Computed values

We ran HSE06 on a Ge dangling bond (backed by two Si and one Ge) with added OH near the interface of SiO2 on relaxed Si0.25Ge0.75(001) (1.4 Å from interface 1 on the Si₀.₂₅Ge₀.₇₅ side) (remark: one site in one model; shallow levels aren't counted; a lower structure may be missing; its depth differs with its charge) and found that its stable charge from the valence band maximum to the conduction band minimum of Si₀.₂₅Ge₀.₇₅ is 0.00 e.